Calculated properties

DFT-HSE06 gives CsRb2Ir3S6 (space group Cm) (+1% equibiaxial strain in (001)) a V/N of 21.8 Å³/atom. PET-OMat-S (machine-learned potential) predicts that Zn4SSe3 (space group P3m1) (at 1.5 GPa) has a V/N of 22.2 Å³/atom. DFT-HSE06 gives Ir3Si (space group I4/mcm) a V/N of 13.5 Å³/atom. LDA+U gives MnZnS2 (space group P-4m2) a V/N of 18.9 Å³/atom. DFT (LDA) predicts that ScAgSe2 (space group P-42_1m) has a V/N of 20.2 Å³/atom. PET-MAD-S 1.6 (machine-learned potential) predicts that InGaBAs3 (space group Imm2) has a V/N of 21.1 Å³/atom. DFT-r2SCAN predicts that EuP2O4I (space group P4/mmm) has a V/N of 15.5 Å³/atom. AM05 gives ordered W0.5Mo0.5 (space group P2_1/m) a V/N of 15.5 Å³/atom. DFT-r2SCAN gives TaRh2In (space group Fm-3m) a V/N of 16.2 Å³/atom. optPBE-vdW predicts that TiHf3Mo2C3 (space group P3m1) has a V/N of 14.6 Å³/atom. DFT-PBEsol predicts that BeHg4S3Te2 (space group R3m) has a V/N of 26.5 Å³/atom. DFT-HSE06 predicts that Ti4AuAg (space group Cmmm) has a V/N of 17.0 Å³/atom. DFT-r2SCAN gives Cd2ZnSe3 (space group P3m1) a V/N of 26.7 Å³/atom. MACE-MPA-0 (machine-learned potential) gives NaNiCl3 (space group R-3) a V/N of 22.1 Å³/atom. PET-MAD-S 1.6 (machine-learned potential) gives Cu3Ag (space group P-6m2) a V/N of 13.1 Å³/atom. r2SCAN+rVV10 predicts that CaFeOTe (space group P21/m) has a V/N of 20.1 Å³/atom.